Computed values

- TaCl₄ (space group #12): derived from G₀W₀@HSE06 band gap increase from HSE06 to G0W0 1.08 eV
- Ba₅HTe₂F₇ (space group #1): derived from G₀W₀@HSE06 band gap increase from HSE06 to G0W0 1.14 eV
- B4 MgSe: derived from G₀W₀@HSE06 band gap increase from HSE06 to G0W0 1.09 eV
- Rb4OBr2 (space group I4/mmm): derived from G₀W₀@HSE06 band gap increase from HSE06 to G0W0 1.27 eV
- K₄As₂O₇Br₂ (space group #5): derived from G₀W₀@HSE06 band gap increase from HSE06 to G0W0 1.70 eV
- KNaO (space group #129), start: HSE06: derived from G₀W₀@HSE06 band gap increase from HSE06 to G0W0 1.42 eV
- LiSrAs (space group #194), start: HSE06: derived from G₀W₀@HSE06 band gap increase from HSE06 to G0W0 0.57 eV
- KAuH₃ (space group #139), start: HSE06: derived from G₀W₀@HSE06 band gap increase from HSE06 to G0W0 0.80 eV
- ScAl₃CO₄ (space group #160), start: HSE06: derived from G₀W₀@HSE06 band gap increase from HSE06 to G0W0 1.05 eV
- Sr2BN2(N3) (space group C2/m), start: HSE06: derived from G₀W₀@HSE06 band gap increase from HSE06 to G0W0 1.17 eV
- cubic perovskite KMgH₃, start: HSE06: derived from G₀W₀@HSE06 band gap increase from HSE06 to G0W0 1.85 eV
- KCrO₂F₃ (space group #25): derived from G₀W₀@HSE06 band gap increase from HSE06 to G0W0 2.04 eV
- KNH₂ (space group #11), start: HSE06: derived from G₀W₀@HSE06 band gap increase from HSE06 to G0W0 1.87 eV
- RbMnO4 (space group I41/a), start: HSE06: derived from G₀W₀@HSE06 band gap increase from HSE06 to G0W0 1.96 eV
- LaMoO₄Br (space group #7): derived from G₀W₀@HSE06 band gap increase from HSE06 to G0W0 1.48 eV
- RbBiClF6 (space group Cm), start: HSE06: derived from G₀W₀@HSE06 band gap increase from HSE06 to G0W0 3.39 eV
- LiCaBi (space group #62): derived from G₀W₀@HSE06 band gap increase from HSE06 to G0W0 0.46 eV
- Ba₅(Se₃)(HF₂)₂F₆ (space group #1), start: HSE06: derived from G₀W₀@HSE06 band gap increase from HSE06 to G0W0 1.20 eV
- K₂Mg₃SiP₄ (space group #21): derived from G₀W₀@HSE06 band gap increase from HSE06 to G0W0 0.65 eV
- Ba₇O₂(O₂)₅ (space group #63): derived from G₀W₀@HSE06 band gap increase from HSE06 to G0W0 1.19 eV
- K₃VO₄ (space group #121): derived from G₀W₀@HSE06 band gap increase from HSE06 to G0W0 1.27 eV
- LiCaAs (space group Pnma), start: HSE06: derived from G₀W₀@HSE06 band gap increase from HSE06 to G0W0 0.60 eV
- MnGeO₄ (space group #109), start: HSE06: derived from spin-polarised G₀W₀@HSE06 band gap increase from HSE06 to G0W0 0.20 eV
- K₂VAsO₅ (space group #28): derived from G₀W₀@HSE06 band gap increase from HSE06 to G0W0 1.59 eV
- K₂PdC₂ (space group #164), start: HSE06: derived from G₀W₀@HSE06 band gap increase from HSE06 to G0W0 0.60 eV
- K₂PdCl₄ (space group #123): derived from G₀W₀@HSE06 band gap increase from HSE06 to G0W0 1.61 eV
- K3Sn2HO3 (space group P-3m1), start: HSE06: derived from G₀W₀@HSE06 band gap increase from HSE06 to G0W0 1.05 eV
- SrMg₂As₂ (space group #164): derived from G₀W₀@HSE06 band gap increase from HSE06 to G0W0 0.56 eV
- Rb₂Pb(TeO₃)₂ (space group #166): derived from G₀W₀@HSE06 band gap increase from HSE06 to G0W0 1.00 eV